Calculated properties

HfTiW [Imma, #74] | PBEsol+DMFT | max. long-lived d moment (PM state) 0.174 μ_B | maximum short-time (τ = 0) d-shell moment 1.612 μ_B | quasiparticle mass enhancement 1.066
rhombohedral BiFeO3 [R3c], -0.5% uniaxial strain along [0001] | PBEsol+DMFT | max. long-lived d moment (PM state) 4.685 μ_B | maximum short-time (τ = 0) d-shell moment 4.714 μ_B
ZrCoCuZn [F-43m] | PBEsol+DMFT | max. long-lived d moment (PM state) 0.708 μ_B | maximum short-time (τ = 0) d-shell moment 1.518 μ_B | quasiparticle mass enhancement 1.960
Ta2Co [I4/mcm, #140] | PBEsol+DMFT | max. long-lived d moment (PM state) 0.076 μ_B | maximum short-time (τ = 0) d-shell moment 1.435 μ_B | quasiparticle mass enhancement 1.076
Nb5W [Cmmm, #65] | PBEsol+DMFT | max. long-lived d moment (PM state) 0.145 μ_B | maximum short-time (τ = 0) d-shell moment 1.740 μ_B | quasiparticle mass enhancement 1.098
HfNb2C2 [R-3m, #166] | PBEsol+DMFT | max. long-lived d moment (PM state) 0.000 μ_B | maximum short-time (τ = 0) d-shell moment 1.668 μ_B | quasiparticle mass enhancement 1.058
TaFeIr2 [I-4m2] | PBEsol+DMFT (remark: not the ground state) | max. long-lived d moment (PM state) 1.504 μ_B | maximum short-time (τ = 0) d-shell moment 2.252 μ_B | quasiparticle mass enhancement 2.302
TaRuAs [F-43m], +1.5% biaxial strain in the (111) plane | PBEsol+DMFT | max. long-lived d moment (PM state) 0.000 μ_B | maximum short-time (τ = 0) d-shell moment 1.455 μ_B
NbZrW [Imma, #74] | PBEsol+DMFT | max. long-lived d moment (PM state) 0.108 μ_B | maximum short-time (τ = 0) d-shell moment 1.772 μ_B | quasiparticle mass enhancement 1.047
beta1-trinickel silicide | PBEsol+DMFT | max. long-lived d moment (PM state) 0.075 μ_B | maximum short-time (τ = 0) d-shell moment 1.002 μ_B | quasiparticle mass enhancement 1.487
NbRhSb [F-43m] | PBEsol+DMFT | max. long-lived d moment (PM state) 0.378 μ_B | maximum short-time (τ = 0) d-shell moment 1.791 μ_B | quasiparticle mass enhancement 1.195
cubic strontium ferrate(IV), +3% (110) biaxial strain | PBEsol+DMFT | max. long-lived d moment (PM state) 3.761 μ_B | maximum short-time (τ = 0) d-shell moment 3.921 μ_B
WTi4C5 [I4/m] | PBEsol+DMFT | max. long-lived d moment (PM state) 0.054 μ_B | maximum short-time (τ = 0) d-shell moment 1.498 μ_B | quasiparticle mass enhancement 1.044
TaNb3As4 [C2] | PBEsol+DMFT | max. long-lived d moment (PM state) 0.046 μ_B | maximum short-time (τ = 0) d-shell moment 1.729 μ_B | quasiparticle mass enhancement 1.072
RuIrGa2 [P4/mmm, #123] | PBEsol+DMFT | max. long-lived d moment (PM state) 0.034 μ_B | maximum short-time (τ = 0) d-shell moment 1.421 μ_B | quasiparticle mass enhancement 1.081
CTi2 [P-3m1, #164] | PBEsol+DMFT | max. long-lived d moment (PM state) 0.079 μ_B | maximum short-time (τ = 0) d-shell moment 1.561 μ_B | quasiparticle mass enhancement 1.128
δ′-NbN [P63/mmc] | PBEsol+DMFT | max. long-lived d moment (PM state) 0.000 μ_B | maximum short-time (τ = 0) d-shell moment 1.565 μ_B | quasiparticle mass enhancement 1.072
IrRh2Pt [I-4m2, #119] | PBEsol+DMFT | max. long-lived d moment (PM state) 0.135 μ_B | maximum short-time (τ = 0) d-shell moment 1.298 μ_B | quasiparticle mass enhancement 1.123
Nb2Mn3Sn [R-3m, #166], same cell size and shape as Nb2Mn3Ge | PBEsol+DMFT | max. long-lived d moment (PM state) 1.342 μ_B | maximum short-time (τ = 0) d-shell moment 2.365 μ_B | quasiparticle mass enhancement 2.841
Mn2NiPt9 [P-3m1, #164], +1.6% (0001) biaxial strain | PBEsol+DMFT | max. long-lived d moment (PM state) 3.930 μ_B | maximum short-time (τ = 0) d-shell moment 4.040 μ_B
Ti3RuCu4 [P4/mmm, #123] | PBEsol+DMFT | max. long-lived d moment (PM state) 0.304 μ_B | maximum short-time (τ = 0) d-shell moment 1.688 μ_B | quasiparticle mass enhancement 1.264
L12 CrPd3 [Pm-3m], +4.5% shear strain between [110] and [001] | PBEsol+DMFT (remark: not the ground state) | max. long-lived d moment (PM state) 4.286 μ_B | maximum short-time (τ = 0) d-shell moment 4.382 μ_B
ScPtPdIn [F-43m, #216], -1.2% (111) biaxial strain | PBEsol+DMFT | max. long-lived d moment (PM state) 0.011 μ_B | maximum short-time (τ = 0) d-shell moment 0.700 μ_B | quasiparticle mass enhancement 1.006
antiperovskite Co3MgC | PBEsol+DMFT | max. long-lived d moment (PM state) 0.353 μ_B | maximum short-time (τ = 0) d-shell moment 1.423 μ_B | quasiparticle mass enhancement 1.918